{"formula": "tetragonal Au3In4La", "sg": "P4/mmm", "case": "neutral native indium interstitial (In_i), periodic cell with 32 atoms", "xc": "DFT-PBEsol", "average DOS within approximately ±0.4 eV of the Fermi level [states/eV per atom]": 0.359}
{"formula": "cubic AlCoIrMn (110)", "sg": "F-43m", "case": "4.1-Å-thick slab", "xc": "hybrid DFT (HSE06)", "remark": "doubtful: it includes the strain energy of another functional's geometry", "surface energy γ [J/m2]": 2.08}
{"formula": "trigonal Al6Co11Si12Zn", "sg": "P31m", "xc": "DFT-PBEsol", "average DOS within approximately ±0.4 eV of the Fermi level [states/eV per atom]": 0.253}
{"formula": "cubic Fe2Nb", "sg": "Fd-3m", "case": "neutral niobium vacancy defect (Vac_Nb), periodic cell with 24 atoms", "xc": "DFT-PBEsol", "average DOS within approximately ±0.4 eV of the Fermi level [states/eV per atom]": 1.212, "spin polarization near EF [%]": -3.26, "total spin magnetic moment of the cell [μB]": 17, "highest spin moment of any atom [μB]": 1.401}
{"formula": "MgScSe2", "sg": "P-3m1", "case": "Cl substituting for Se (next to 3 Mg and 3 Sc), 1 in 18", "xc": "DFT-PBEsol", "average DOS within approximately ±0.4 eV of the Fermi level [states/eV per atom]": 0.403}
{"formula": "rhombohedral AlAsInSb (11-20)", "sg": "R3m", "case": "4.3-Å-thick slab", "xc": "DFT (LDA)", "remark": "doubtful: it includes the strain energy of another functional's geometry", "surface energy γ [J/m2]": 0.52}
{"formula": "rhombohedral Co3PdPt", "sg": "R3m", "xc": "optPBE-vdW", "net spin moment [μB/atom]": 1.16}
{"formula": "orthorhombic Mg2GeO4 (magnesium orthogermanate)", "sg": "Pbam", "case": "(010)-oriented surface, 18.0-Å-thick slab", "xc": "DFT (r2SCAN)", "remark": "doubtful: the reference from which the result counts may be unsound", "surface energy γ [J/m2]": 1.41}
{"formula": "rhombohedral InSSc2 (11-20)", "sg": "R3m", "case": "7.0-Å-thick slab", "xc": "rev-vdW-DF2", "electron work function [eV]": 3.31}
{"formula": "hexagonal IrSnZr", "sg": "P-62c", "case": "aluminum atom occupying a tin lattice site (Al_Sn), substitution level 1/12", "xc": "DFT-PBEsol", "average DOS within approximately ±0.4 eV of the Fermi level [states/eV per atom]": 0.386}
{"formula": "monoclinic Ge2Ir", "sg": "C2/m", "case": "neutral germanium vacancy defect (Vac_Ge) (site 3 of 3), 36-atom host supercell, Ge-rich regime", "xc": "r²SCAN+SOC", "remark": "doubtful: it includes the strain energy of another functional's geometry", "E_form [eV]": 1.78}
{"formula": "tetragonal LaPt2SiZn", "sg": "P4/nmm", "case": "neutral platinum antisite on the silicon site (Pt_Si), periodic cell with 30 atoms", "xc": "DFT (r2SCAN)", "average DOS within approximately ±0.4 eV of the Fermi level [states/eV per atom]": 0.578}